DFT results

Q: What does r2SCAN give for Be2SnGeP4 (I-4, no. 82) (-1.5% biaxial strain in the (001) plane, other dimensions held)?
A: The ΔE vs. the undeformed cell is 5.393 meV/atom and the avg. in-plane stress (+ = tension) is -3.189 GPa.

Q: What does SG4 give for Pb3CdS2Se2 (R3m, no. 160) (+3.6% shear strain between [11-20] and [1-100])?
A: The ΔE vs. the undeformed cell is 2.367 meV/atom and the τ_shear is 0.830 GPa.

Q: What does r2SCAN give for InGa4P4Sb (R3m) (+6.75% shear strain between [11-20] and [1-100])?
A: The ΔE vs. the undeformed cell is 15.51 meV/atom and the τ_shear is 3.157 GPa.

Q: What does PBEsol give for In4BAs2PSb2 (Cm, no. 8) (-2.4% biaxial strain in the (001) plane)?
A: The ΔE vs. the undeformed cell is 10.05 meV/atom and the avg. in-plane stress (+ = tension) is -2.593 GPa.